{"formula": "InGa3Al2N6", "sg": "#146", "case": "ε_biax = -3% in the (0001) plane", "xc": "DFT (PBEsol)", "m_e* [m_e]": 0.21}
{"formula": "TiSnS4", "sg": "#156", "case": "uniaxial [11-20] strain of -2.25%", "xc": "GW (G0W0 from PBE)", "calculated band gap E_g [eV]": 1.1}
{"formula": "HfSiC2", "sg": "#160", "case": "sheared by +1.12% between the [11-20] and [1-100] axes", "xc": "HSE06@PBE", "calculated band gap E_g [eV]": 2.0}
{"formula": "TiGe2TaO6", "sg": "Fm-3m", "xc": "DFT (PBE)", "near-Fermi-level density of states (DOS, window half-width ≈ 0.2 eV) [states/eV per atom]": 0.436}